First-principles data

Task: estimate the GGA-PBEsol result for the (11-20) surface of MoP (P-6m2) (4.8 Å film).
Answer: surface energy γ 2.58 J m⁻²

Task: estimate the PET-MAD-S 1.6 (machine-learned potential) result for I replacing Se in rock-salt lead monoselenide (1 in every 16 substituted).
Answer: energy of substitution 0.54 eV

Q: What does SevenNet-l3i5 (machine-learned potential) give for monoclinic InGa3N2As2 (No. 6)?
A: The heat of formation is -0.08 eV per atom.

Task: estimate the PBE+D3(BJ) result for a two-dimensional structure of rhombohedral In2TeSe (No. 160) (3-layer stack).
Answer: effective mass of electrons 0.13 m_e

Q: What does r²SCAN give for 4H-germanium(0001) surface (20.0 Å thick hydrogen-passivated film)?
A: The ionization potential (IP) is 4.42 eV.

Q: What does HSE06@PBE give for the (11-20) surface of GaBN2 (P3m1) (4.3 Å film)?
A: The electron affinity is 3.29 eV.

Q: What does GGA-PBE give for the (010) surface of IrMoO5 (Amm2) (5.9 Å film)?
A: The average nearest-neighbor distance ⟨dNN⟩ is 1.890 angstrom, the slab thickness between the outermost nuclei is 4.876 angstrom and the minimum distance between any two atoms is 1.827 angstrom.

Task: estimate the GGA-PBE result for Al substituting for Si in SiGe (P3m1) (1 in 18) (remark: doubtful).
Answer: energy of substitution 0.31 eV